First-principles data

- FeCoNi2 [P-3m1]: r²SCAN (remark: doubtful: it includes the strain energy of another functional's geometry) formation energy from the elements 0.01 eV per atom
- SrAgCu (11-20) [P-6m2], 11.2 Å thick layer: HSE06 DOS near EF (about ±0.2 eV) 0.359 states/eV per atom